At the DFT (r2SCAN) level, ortho-II Ba$_4$Y$_2$Cu$_6$O$_{13}$ (remark: metallic, and in good metals electrons carry most of the heat) shows a bulk over shear modulus of 1.92, a longitudinal sound speed of 5.40 km/s, a transverse sound speed of 2.99 km/s, a mean sound speed of 3.33 km/s, a Debye temperature of 413 K and a minimum lattice thermal conductivity of 1.1 W/(m K).
At the r2SCAN+rVV10 level, Cs$_2$TlPCl$_6$ (space group Fm-3m) shows an electrons per atom (filled shells, Cs 5p) of 6.0, a band centre from the valence band top (filled shells, Cs 5p) of -8.82 eV, an electrons per atom (filled shells, Tl 6s) of 1.9, a band centre from the valence band top (filled shells, Tl 6s) of -4.95 eV, an electrons per atom (filled shells, Tl 6p) of 0.9 and an electrons per atom (filled shells, P 3p) of 2.3.
At the r2SCAN+rVV10 level, CuRb₂TaTe₄ (space group Fddd, #70) shows a mean Bader basin volume (Rb) of 30.3 Å³, a mean Bader basin volume (Cu) of 16.2 Å³, a mean Bader basin volume (Ta) of 18.3 Å³ and a mean Bader basin volume (Te) of 48.3 Å³.
According to DFT (r2SCAN), PdIrVO$_6$ (space group P-31c) has an energy of formation of -1.33 eV/atom.
According to DFT (r2SCAN), TaRu$_3$ (space group P-6m2) has a resistivity times mean free path along worst axis of 12.0 ×10⁻¹⁶ Ω m².
At the DFT (r2SCAN) level, HfPdAu (space group Cmmm) shows an energy of formation of -0.78 eV/atom.
At the r2SCAN+rVV10 level, BiAsSe (space group C2/m) shows a density of 7.30 g/cm³.
According to r2SCAN+rVV10, Li3LuBr6 (space group C2) has a mean electron mass of 1.20 m_e.
At the DFT (r2SCAN) level, Ag$_6$OsF$_{12}$ (space group R-3) shows a volume of 15.6 Å³/atom.
At the DFT (r2SCAN) level, La$_2$AgZn$_3$Ge$_4$ (space group P-4m2) shows a resistivity times mean free path along worst axis of 124 ×10⁻¹⁶ Ω m².
According to DFT (r2SCAN), Er$_4$RhIn (space group F-43m) has a states at the Fermi level of 0.42 per eV per atom.
According to r2SCAN+rVV10, telluronevskite (Bi$_3$TeSe$_2$) has an energy of formation of -0.32 eV/atom.
According to DFT (r2SCAN), L10 MnIr has a resistivity times mean free path along worst axis of 15.5 ×10⁻¹⁶ Ω m².
According to DFT (r2SCAN), K$_2$UPuN$_4$ (space group P2/m) has an electron mass (along a) of 5.6 m_e, an electron mass (along b) of 6.6 m_e and an electron mass (normal to the ab plane) of 31 m_e.
According to DFT (r2SCAN), Pt$_5$Be$_4$Zn (space group P4/mmm) has a volume of 11.9 Å³/atom.
According to r2SCAN+rVV10, K$_2$CuBr$_2$Cl$_2$ (space group Cmmm) has a computed band gap of 1.01 eV.
At the DFT (r2SCAN) level, Mg$_{11}$Rh$_2$ (space group I-43m) shows a volume of 19.3 Å³/atom.
According to DFT (r2SCAN), Ti$_2$Pt$_2$AlSb (space group I-42d) has a distance to the next valence band of 0.00 eV.
At the DFT (r2SCAN) level, Sc$_2$Ni$_2$Rh$_4$B (space group I4/mmm) shows an interband ε2 (0.5 eV) of 45, an interband ε2 (0.75 eV) of 35, an interband ε2 (1 eV) of 22, an interband ε2 (1.25 eV) of 24, an interband ε2 (1.5 eV) of 24 and an interband ε2 (2 eV) of 26.
At the DFT (r2SCAN) level, Ce$_2$OsN$_3$ (space group Immm) shows a width of hyperbolic range of 0.48 eV and a mean interband ε2 from 800 to 2500 nm of 25.
According to DFT (r2SCAN), Y$_2$PdIn (space group P4/mmm) has a nearest neighbours (Y–In) of 3.15 Å and a nearest neighbours (Y–Pd) of 3.15 Å.
According to DFT (r2SCAN), Sr$_3$Co$_4$Ge$_4$ (space group I-43m) has a bulk modulus of 73 GPa.
According to DFT (r2SCAN), TbTiSi (space group P4/nmm) has a reflectance (450 nm) of 51 %, a reflectance (550 nm) of 47 %, a reflectance (633 nm) of 47 % and a reflectance (650 nm) of 46 %.
At the DFT (r2SCAN) level, CuOsO$_4$ (space group P2/c) shows a net moment of 0.16 μB/atom.
According to DFT (r2SCAN), V$_4$Ga$_2$CN (space group P-3m1) has a states at the Fermi level per eV per atom of its element (V 3d) of 1.01, a states at the Fermi level per eV per atom of its element (Ga 4s) of 0.009, a states at the Fermi level per eV per atom of its element (Ga 4p) of 0.098, a states at the Fermi level per eV per atom of its element (C 2p) of 0.037 and a states at the Fermi level per eV per atom of its element (N 2p) of 0.063.
At the r2SCAN+rVV10 level, α-KrF2 (space group I4/mmm) shows an electron density of states mass of 2.7 m_e, an effective density of conduction states at 300 K of 1.1e+20 per cm³, a hole mass of 3.5 m_e, a hole density of states mass of 16 m_e, an effective density of valence states at 300 K of 1.6e+21 per cm³ and a distance to the next valence band of 0.00 eV.
According to DFT (r2SCAN), In5Ga4 (space group C2/m) has a resistivity times mean free path along worst axis of 14.7 ×10⁻¹⁶ Ω m².
According to r2SCAN+rVV10, C$_7$H$_{12}$ClO$_6$P (space group P-1) has a mean Bader basin volume (C) of 8.6 Å³, a mean Bader basin volume (H) of 4.9 Å³, a mean Bader basin volume (P) of 4.9 Å³, a mean Bader basin volume (O) of 15.1 Å³ and a mean Bader basin volume (Cl) of 29.5 Å³.
According to hybrid DFT (HSE06), ScAlCO (space group R-3m) has a computed band gap of 1.18 eV.
At the DFT (r2SCAN) level, Nb$_4$Ir$_5$Ga (space group Pmmm) shows a reflectance (450 nm) of 59 %, a reflectance (550 nm) of 57 %, a reflectance (633 nm) of 54 % and a reflectance (650 nm) of 53 %.
According to DFT (r2SCAN), La$_4$Y$_{15}$Sc (space group P4/mmm) has a mean Bader charge (La) of -0.07 e, a mean Bader charge (Y) of 0.08 e and a mean Bader charge (Sc) of -0.81 e.
At the DFT (r2SCAN) level, CaTi$_4$Se$_8$ (space group R-3m) shows a mean Bader basin volume (Ca) of 14.1 Å³, a mean Bader basin volume (Ti) of 9.9 Å³ and a mean Bader basin volume (Se) of 32.6 Å³.